Computed values

crystal  symmetry  case  theory  remark  principal ¹³C hyperfine coupling constant of smallest magnitude [MHz]  principal ¹³C hyperfine coupling constant of intermediate magnitude [MHz]  largest-magnitude principal value of the ¹³C hyperfine tensor [MHz]  core contribution to A_iso(¹³C) [MHz]
C  No. 227  Mg_C, charge +1, spin 3/2, about Td symmetry, nucleus: C with 4 C at 1.52 to 1.55 Å, 2.31 Å from the atom with the most spin, mean of 12 alike  HSE06  -  7.21  7.32  13.1  -1.83
sapphire (Al₂O₃)  -  (C_Al–V_Al) defect complex, charge +1, spin 3/2, about C1 symmetry, nucleus: C with 3 O at 1.28 to 1.29 Å, part of the defect, 6.51 Å from the atom with the most spin  HSE06  a state with opposed spins is lower; the ground state is unsure  -0.11  -0.44  0.58  0.00
4H-SiC  -  (B_C–Hᵢ) defect complex, 4H polytype, charge -1, spin 1/2, on the quasi-cubic site of C, about Cs symmetry, nucleus: C with 4 Si at 1.87 to 1.89 Å, 3.4 Å from the atom with the most spin, mean of 2 alike  HSE06  this charge is never the stable one  34.4  34.6  35.7  0.73
HfZrO4  Pc  C on O's site next to a vacancy of O, polar orthorhombic phase, Hf and Zr in alternate (001) planes, charge +1, spin 1/2, on the O site with 2 Hf and 2 Zr at a mean 2.19 Å and the O site with 2 Hf and 2 Zr at a mean 2.19 Å, about C1 symmetry, nucleus: C with 2 Hf at 2.15 to 2.19 Å and 2 Zr at 2.32 to 2.45 Å, part of the defect and with the most spin  HSE06  this charge is never the stable one  -18.5  -20.2  152  -67.8
alpha-quartz SiO₂  -  Cᵢ, charge -1, spin 1/2, about C1 symmetry, nucleus: C with 1 O at 1.33 Å and 2 Si at 1.81 Å, part of the defect and with the most spin  HSE06  -  -16.0  -16.2  151  -63.4
monoclinic HfO2  P21/c  C on O's site next to F on O's site, charge 0, spin 1/2, on the O site with 4 Hf at a mean 2.20 Å and the O site with 3 Hf at a mean 2.08 Å, about C1 symmetry, nucleus: C with 4 Hf at 2.18 to 2.24 Å, part of the defect and with the most spin  HSE06  this charge is never the stable one  -37.1  -37.4  137  -66.9
baddeleyite (ZrO₂)  -  (C_O–V_O) defect complex, charge -1, spin 1/2, on the O site with 4 Zr at a mean 2.21 Å and the O site with 3 Zr at a mean 2.09 Å, about C1 symmetry, nucleus: C with 4 Zr at 2.10 to 2.19 Å, part of the defect, 4.38 Å from the atom with the most spin  HSE06  -  -3.54  -4.35  6.04  -1.87
wurtzite AlN  No. 186  Cᵢ, charge +3, spin 1/2, about C3v symmetry, nucleus: C with 3 N at 1.46 to 1.47 Å and 3 Al at 2.24 to 2.25 Å, part of the defect and with the most spin  HSE06  this charge is never the stable one; a lower, rearranged state exists  220  220  393  -62.0